First-principles data

Compound; Symmetry; System; Functional; Remark; Density of states N(E) averaged over approximately EF ± 0.2 eV [states/eV per atom]
FeB4; Pnnm; (010) surface, 7.9 Å film; LDA; doubtful; 0.373
Janus PtSSe; P3m1, No. 156; atomically thin sheet, 4 layers thick; LDA; doubtful; 0.173
B2 LuAu; Pm-3m; (110) surface, 12.3 Å film; GGA-PBEsol; doubtful; 0.589
GeSi2C2Sn; P3m1, No. 156; -; PBE+D3; -; 0.124
Ac; -; (110) film, about 10 Å thick, with Pb for the outermost Ac; r²SCAN; doubtful; 1.086
Nb2W2Mo (100); C2/m, No. 12; thickness t = 6.6 Å; GGA-PBE; -; 1.258
Ag3In (11-20); P-6m2, No. 187; thickness t = 9.2 Å; revPBE; -; 0.350
Ta2AsP (100); Imm2, No. 44; thickness t = 8.4 Å; GGA-PBE; -; 0.551
TiSeTe; P3m1, No. 156; atomically thin sheet, 2 layers thick; rev-vdW-DF2; -; 0.388
WCTe; Cmc21; sheet, 1 layer; LDA; -; 0.448
Ti2AuCu; P4mm; (110) surface, 9.0 Å film; WC; -; 0.846
rock-salt LaSe (110); Fm-3m, No. 225; thickness t = 8.5 Å; GGA-PBEsol; -; 0.732
Ag3Sn; -; (100)-cut slab, ca. 7 Å thick, outermost silver exchanged for copper; GGA-PBE; doubtful; 0.432
Ge3C; P-6m2, No. 187; -; revPBE; -; 0.247
TaW; -; (100)-cut slab, ca. 10 Å thick, outermost tantalum exchanged for niobium; RPBE; -; 1.295
Sc2OSeTe; R3m; -; GGA-PBEsol; -; 0.172